1. α-cristobalite SiO2(101) with 4.9 single silanols per nm², C atom (in C8H21HfN2O2; bonded to 2 H, N and C; one of 2 alike) of the adsorbed product of the step O-Hf(NEtMe)3* + glycol → O-Hf(NEtMe)2(OCH2CH2OH)* + HNEtMe (earlier: Hf(NEtMe)4 binds at O-H and loses NEtMe as HNEtMe), coverage 0.61 per nm²: r²SCAN ΔSCF on r²SCAN+rVV10 geometries (remark: not checked against measurements; the product may have lower forms) ΔBE(C 1s) vs. gas-phase TEMAHf (reference C bonded to 2 H, N and C) 0.00 eV, initial-state part of the C 1s shift (relative to C bonded to 2 H, N and C in gaseous Hf(NEtMe)4) 0.60 eV, final-state (screening) part of the C 1s shift (relative to C bonded to 2 H, N and C in gaseous Hf(NEtMe)4) -0.60 eV